DFT results

At the DFT-HSE06 level, the point defect Ti(Si) in beta-silicon nitride (charge -2, spin 1, about Cs symmetry, nucleus: Ti with 5 N at 1.96 to 2.67 Å, part of the defect and with the most spin) (remark: transition-metal guests' couplings missed their lab check; the orbital term is left out, and may be large) shows a dipolar hyperfine constant T for ⁴⁷Ti (A∥ = a_iso + 2T) of 4.11 MHz. At the DD-r2SCAN level, a vacancy of N in wurtzite AlN (space group P63mc) (net spin 0 μB at charge +1 and 1 μB at charge 0) (remark: such values missed their lab check) shows an E_rel (q = +1, from the q = 0 geometry) of 1.00 eV, a Huang–Rhys S of the final charge state +1 after a vertical transition at the geometry of charge state 0 of 19, an effective vibrational quantum ħΩ at charge +1 along the generalized coordinate Q between charge states +1 and 0 of 46 meV, an E_rel (q = 0, from the q = +1 geometry) of 0.98 eV, a Huang–Rhys S of the final charge state 0 after a vertical transition at the geometry of charge state +1 of 18 and an effective vibrational quantum ħΩ at charge 0 along the generalized coordinate Q between charge states +1 and 0 of 48 meV. At the HISS level, interstitial O in amorphous In-Ga-Zn oxide (In:Ga:Zn = 1:4:1) (at a site where it rests at charge 0 as a peroxide ion, with O bonded to Ga at 1.89 Å, In at 2.11 Å, and O bonded to Ga at 1.94 Å, Zn at 2.10 Å, Fermi level at the conduction band minimum, against ½O2) (remark: a learned potential made the glass; not checked against measurements, and a related check on crystals missed; one site in one model) shows a defect formation energy, q = 0 of 0.95 eV and a defect formation energy, q = -2 of -2.48 eV. According to harmonic transition-state theory on RPBE//rev-vdW-DF2, the reaction Al(acac)* → Al* + acac* on Al/Ir-terminated IrAl(110) (acac: acetylacetonate) has a log₁₀ of the forward rate constant kf (s⁻¹) at 200 °C of -20.3, a log₁₀ of the forward rate constant kf (s⁻¹) at 300 °C of -14.6, a log₁₀ of the forward rate constant kf (s⁻¹) at 400 °C of -10.5 and a base-10 logarithm of the per-site reverse rate constant in s⁻¹ at 300 °C and unit coverages of 8.4.